Calculated properties

| crystal | case | functional | remark | result |
|---|---|---|---|---|
| a free-standing (110) film of 4 cation layers cut from rutile (P42/mnm) TiO2 | bare | r2SCAN+rVV10 | not checked against measurements | mean bond length in cation layer 1 (counted from the surface, mean of both faces) 1.916 Å; mean bond length in cation layer 2 (counted from the surface, mean of both faces) 1.939 Å |
| Al,Sc-codoped polar orthorhombic (Pca2_1) HfO2 with Al on 6.25% and Sc on 6.25% of the cation sites and compensating vacancies on 3.12% of the O sites | cell relaxed to zero stress, single Hf28Al2Sc2O62 SQS, all units switched together through Pbcm, oxygen penetrating the cation planes | r2SCAN meta-GGA | not checked against measurements | switching barrier 188.4 meV per formula unit; energy of the reversed state relative to the start, with the dopants left in place 31.5 meV per formula unit; spontaneous polarization (half the charge switched along c) 77.6 μC/cm² |